First-principles data

With RPBE-D3(0) on r2SCAN+rVV10 geometries, we obtain for one Cl atom on suspended monolayer graphene with a mono-H-terminated V6 vacancy (6 terminated rim atoms) (remark: r2SCAN+rVV10 missed the one such barrier measured; partly strain, at r2SCAN+rVV10's lattice constant) an energy at the highest point of the path through the sheet, relative to an adatom on the pristine sheet of 0.86 eV.
Calculations on a single sulfur atom on a suspended graphene membrane with one six-membered ring removed and the 6 pore-rim atoms replaced by oxygen with RPBE-D3(0) on r2SCAN+rVV10 geometries (remark: barely checked against measurements) yield an energy relative to an adatom on the pristine sheet, at its deepest site of -1.10 eV.
Calculations on one C atom on free-standing monolayer 1H-WS2 with one S vacancy in the upper face with HSE06-D3(BJ) on r2SCAN+rVV10 geometries (remark: r2SCAN+rVV10 missed the one such barrier measured; bonds of the sheet break open; partly strain, at r2SCAN+rVV10's lattice constant) yield an energy at the highest point of the path through the sheet, relative to an adatom on the pristine sheet of -0.16 eV.
With HSE06+rVV10 on r2SCAN+rVV10 geometries, we obtain for one Mn atom on free-standing graphene with a single C vacancy, at 2% biaxial tension (remark: the same calculation in r2SCAN+rVV10 missed its lab check) an energy at the most stable site relative to an adatom on the pristine sheet of -5.50 eV and an energy change from an adatom on the pristine sheet to the transition state for crossing the sheet of -3.38 eV.